{"compound": "LiMgBi", "space_group": "No. 166", "method": "MS-PBEl", "me* [m₀]": 0.06}
{"compound": "Zn2GeTe4", "space_group": "No. 82", "method": "r2SCAN+rVV10", "remark": "doubtful", "me* [m₀]": 0.40}
{"compound": "CsSrTlCl6", "space_group": "No. 149", "method": "GGA-PBEsol", "me* [m₀]": 1.11}
{"compound": "VIrSn", "space_group": "No. 216", "method": "r²SCAN", "me* [m₀]": 0.44}
{"compound": "Rb2AuAgTe2", "space_group": "No. 12", "method": "optB88-vdW", "me* [m₀]": 0.38}
{"compound": "Al2PAs", "space_group": "No. 11", "method": "GGA-PBEsol", "remark": "doubtful", "me* [m₀]": 0.18}
{"compound": "CuZn2AlSe4", "space_group": "No. 121", "method": "GGA-PBEsol", "me* [m₀]": 0.10}
{"compound": "Cs2SrI3Cl", "space_group": "No. 71", "method": "r²SCAN", "me* [m₀]": 0.36}
{"compound": "Ba2CaZn3O3S3", "space_group": "No. 146", "method": "r2SCAN+D3(BJ)-ATM", "me* [m₀]": 0.27}
{"compound": "CdZn4S4Se", "space_group": "No. 160", "method": "TASK", "me* [m₀]": 0.23}
{"compound": "Al5P2AsSb2", "space_group": "I-4m2", "method": "GGA-PBEsol", "me* [m₀]": 0.31}
{"compound": "CsSrCO3F", "space_group": "No. 187", "method": "GGA-PBEsol", "me* [m₀]": 0.51}
{"compound": "NiSe6IBr", "space_group": "No. 1", "method": "r2SCAN+rVV10", "remark": "doubtful", "me* [m₀]": 0.82}
{"compound": "GaAlBAs3", "space_group": "Imm2", "method": "GGA-PBEsol", "me* [m₀]": 0.33}
{"compound": "Rb2GaH5", "space_group": "No. 107", "method": "HSE", "me* [m₀]": 0.78}
{"compound": "LaLuO3", "space_group": "No. 187", "method": "r²SCAN", "me* [m₀]": 0.53}